gaseous WF4 was studied in PBE0-D3(BJ), where its ET − ES equals 37.0 kJ/mol.

gaseous IrH2Cl3 was studied in PW6B95-D3(BJ)//ωB97X-D3(BJ) (remark: a species has a lower, rearranged form; strong spin-orbit coupling is left out), where its singlet–triplet energy difference (triplet minus singlet) equals 22.5 kJ/mol.

Within ωB97M-V//ωB97X-V, gaseous MoCp(CO)(NO) is found to have a singlet–triplet energy difference (triplet minus singlet) of 16.7 kJ/mol.

Within ωB97M-V//PBE0-D3(BJ), gaseous LaCl (remark: spin-contaminated; a ground state's spin is unsure) is found to have an ET − ES of 14.1 kJ/mol.

gaseous ScCl was studied in ωB97M-V//PBE0-D3(BJ) (remark: spin-contaminated; a ground state's spin is unsure), where its ET − ES equals 7.0 kJ/mol.

Within ωB97M-V//PBE0-D3(BJ), gaseous Mo(OMe)4 (remark: a ground state's spin is unsure) is found to have an ET − ES of 3.0 kJ/mol.

gaseous Ru(CO)3 was studied in ωB97M-V//PBE0-D3(BJ), where its ET − ES equals 30.9 kJ/mol.

Within PBE0-D3(BJ)//ωB97X-D3(BJ), gaseous Ni(NH2NH)Cp is found to have a singlet–triplet energy difference (triplet minus singlet) of 11.7 kJ/mol.

Within ωB97M(2)//PBE0-D3(BJ), gaseous [VMe4]2 (remark: a ground state's spin is unsure) is found to have an ET − ES of 0.0 kJ/mol.

Within r2SCAN-D4//ωB97X-D3(BJ), gaseous RuO(NH2NH)F3 is found to have a singlet–triplet energy difference (triplet minus singlet) of 61.8 kJ/mol.

gaseous [V(nPr)4]2 was studied in r2SCAN-D4//PBE0-D3(BJ) (remark: a ground state's spin is unsure), where its ET − ES equals 0.0 kJ/mol.

gaseous RuO2(NH2O)(OH) was studied in PW6B95-D3(BJ)//ωB97X-D3(BJ), where its singlet–triplet energy difference (triplet minus singlet) equals 32.4 kJ/mol.

gaseous Ru(nacnac)2 (nacnac: N,N'-dimethyl-2,4-pentanediiminato) was studied in PBE0-D3(BJ) (remark: a ground state's spin is unsure), where its ET − ES equals 24.0 kJ/mol.

Within PBE0-D3(BJ)//ωB97X-D3(BJ), gaseous Ru(CH3O)Cl3 (remark: a ground state's spin is unsure) is found to have a singlet–triplet energy difference (triplet minus singlet) of 12.3 kJ/mol and an energy of the quintet relative to the singlet of 11.4 kJ/mol.

gaseous Ir(CH3O)Cl2 was studied in r2SCAN-D4//ωB97X-D3(BJ) (remark: a ground state's spin is unsure; strong spin-orbit coupling is left out), where its singlet–triplet energy difference (triplet minus singlet) equals -3.1 kJ/mol.

gaseous ScF was studied in r2SCAN-D4//PBE0-D3(BJ) (remark: a ground state's spin is unsure), where its ET − ES equals -1.9 kJ/mol.

Within PBE0-D3(BJ), gaseous [MoMe5]2 (remark: a ground state's spin is unsure) is found to have an ET − ES of 0.1 kJ/mol.

gaseous Ru(SiH3)Cp was studied in PW6B95-D3(BJ)//ωB97X-D3(BJ), where its singlet–triplet energy difference (triplet minus singlet) equals 51.9 kJ/mol.

Within ωB97M-V//PBE0-D3(BJ), gaseous NiCl2(PMe3)2 (remark: a ground state's spin is unsure) is found to have an ET − ES of 12.0 kJ/mol.

gaseous Ru(CH2CHCH2)2 was studied in PBE0-D3(BJ)//ωB97X-D3(BJ), where its singlet–triplet energy difference (triplet minus singlet) equals 3.5 kJ/mol.

gaseous YCl was studied in ωB97M-V//PBE0-D3(BJ), where its ET − ES equals 70.5 kJ/mol.

Within ωB97M-V//PBE0-D3(BJ), gaseous RhHBr2 (remark: a ground state's spin is unsure) is found to have an ET − ES of 1.5 kJ/mol.

gaseous Mo(N(CH3)2)3(CH3O) was studied in PBE0-D3(BJ)//ωB97X-D3(BJ), where its singlet–triplet energy difference (triplet minus singlet) equals 26.0 kJ/mol.

gaseous Co(C2H5)I(CO)2(NO) was studied in r2SCAN-D4//ωB97X-D3(BJ) (remark: spin-contaminated), where its singlet–triplet energy difference (triplet minus singlet) equals 86.4 kJ/mol.

Within r2SCAN-D4//PBE0-D3(BJ), gaseous WOF2 is found to have an energy of the triplet relative to the singlet of 18.1 kJ/mol.

gaseous Ta(NMe2)3 was studied in ωB97M(2)//PBE0-D3(BJ), where its ET − ES equals 35.6 kJ/mol.

Within r2SCAN-D4//ωB97X-D3(BJ), gaseous MoCpCl(CO)2 is found to have a singlet–triplet energy difference (triplet minus singlet) of 6.7 kJ/mol.